Simulation summary

According to r2SCAN ΔSCF on r2SCAN+rVV10 geometries, a surface O atom (bonded to 3 La, and to C of the adsorbate; 0.4 Å above the adsorbate-free surface's top heavy atom) beside intact adsorbed hexafluoroacetylacetone (enol) on clean (0001) surface of hexagonal La$_{2}$O$_{3}$ (adsorbate coverage of 0.83 per nm²) (remark: its lab check passed, but had no case like this; a little less sure, as it converged slowly) has an E$_{B}$(O 1s) (adsorbate-free surface E$_{vac}$ = 0, calibrated to one experimental line) of 535.69 eV.

According to r2SCAN ΔSCF on r2SCAN+rVV10 geometries, a surface O atom (bonded to 2 Hf; level with the adsorbate-free surface's top heavy atom) beside intact adsorbed iPrOH on bare monoclinic HfO2(001) (coverage 0.95 per nm²) (remark: its lab check passed, but had no case like this; the surface is metastable, as it has a lower form; at best metastable, as a reacted form is lower; a bond of the surface opens) has an E$_{B}$(O 1s) (adsorbate-free surface E$_{vac}$ = 0, calibrated to one experimental line) of 534.98 eV, an O 1s BE shift from the substrate signal of -1.07 eV, an initial-state component of the O 1s binding energy shift with respect to the substrate line of -1.09 eV and a final-state component of the O 1s CLS (referenced to the substrate line) of 0.02 eV.

According to HSE06 ΔSCF on r2SCAN+rVV10 geometries, an O atom (in OH; bonded to H, and to Si of the surface; accepting an H bond from O) of reacted O3 (split into OH (with H from the slab, on Si) and HO2 (with H from the slab, on Si)) on α-cristobalite SiO$_{2}$(101) bearing 4.9 Si-H bonds per nm² (adsorbate coverage of 0.61 per nm²) (remark: its lab check passed, but had no case like this; other products may be lower) has an E$_{B}$(O 1s) (adsorbate-free surface E$_{vac}$ = 0, calibrated to one experimental line) of 538.67 eV and an O 1s BE shift from the substrate signal of 1.04 eV.

At the HSE06 ΔSCF on r2SCAN+rVV10 geometries level, a surface O atom (bonded to H and 3 Zn; level with the adsorbate-free surface's top heavy atom) beside reacted hexafluoroacetylacetone (enol) (split into C5HF6O2 (on Zn) and H (on O)) on clean (10-10) surface of wurtzite ZnO (adsorbate coverage of 0.75 per nm²) (remark: its lab check passed, but had no case like this; other products may be lower) shows an E$_{B}$(O 1s) (adsorbate-free surface E$_{vac}$ = 0, calibrated to one experimental line) of 537.69 eV and an O 1s BE shift from the substrate signal of 2.31 eV.

At the PBEsol ΔSCF on r2SCAN+rVV10 geometries level, a surface O atom (bonded to 3 Al; accepting an H bond from N; 2.4 Å below the adsorbate-free surface's top heavy atom) beside reacted NH3 (turned into NH4 (with H from the slab, with no bond to the surface)) on hydroxylated (0001)-oriented α-Al$_{2}$O$_{3}$ slab with 5.1 singly coordinated and 5.1 bridging OH groups per nm² (adsorbate coverage of 0.73 per nm²) (remark: other products may be lower) shows an E$_{B}$(O 1s) (adsorbate-free surface E$_{vac}$ = 0, calibrated to one experimental line) of 536.08 eV and an O 1s BE shift from the substrate signal of -0.43 eV.

At the HSE06 ΔSCF on r2SCAN+rVV10 geometries level, an O atom (bonded to P, and to Zr of the surface) of intact adsorbed BuPO3H2 on hydroxylated monoclinic ZrO2(-111), with 4.5 bridging OH per nm² (coverage 0.75 per nm²) (remark: its lab check passed, but had no case like this; at best metastable, as a reacted form is lower) shows an E$_{B}$(O 1s) (adsorbate-free surface E$_{vac}$ = 0, calibrated to one experimental line) of 535.97 eV and an O 1s BE shift from the substrate signal of 1.34 eV.

At the LAK ΔSCF on r2SCAN geometries level, an O atom (bonded to 3 Zr at 2.02 to 2.52 Å; 4.4 Å into the amorphous ZrO2 from the electrode's outer plane) in a stack of amorphous ZrO$_{2}$ MIM capacitor with Pt(111) electrodes (remark: atoms' shifts narrowly missed their lab check; one small model of the interface; the oxide's binding energies are probably too high) shows an O 1s BE (vs. E$_{F}$, calibrated to one measured line) of 528.81 eV.

According to r2SCAN ΔSCF, an O atom (bonded to 2 Hf at 2.09 to 2.10 Å and 2 Zr at 2.16 to 2.49 Å; 2.4 Å from the defect's centre; 3.5 Å into the orthorhombic Hf0.5Zr0.5O2 from the electrode's outer plane that the polarization points towards) at an O vacancy (4.1 Å into the orthorhombic Hf0.5Zr0.5O2 from the electrode's outer plane that the polarization points towards) in a stack of orthorhombic Hf0.5Zr0.5O2 between W(001) electrodes (remark: atoms' shifts narrowly missed their lab check; one small model of the interface; the oxide's binding energies are probably too high) has an O 1s BE (vs. E$_{F}$, calibrated to one measured line) of 531.35 eV.